Computed values

Q: What does r2SCAN fit to orders, Monte Carlo give for trigonal Ir2Ra4O9 [No. 164] (transition: Curie)?
A: The TC (energy-mapping method) is 268 K.